Calculated properties

Task: estimate the WC result for NiBaF6 in R-3m (uniaxial [1-100] strain of +2%).
Answer: calculated bandgap energy 1.4 eV

Q: What does HSE03 give for NiPd2Ta in P4/mmm?
A: The calculated bandgap energy is 0.0 eV.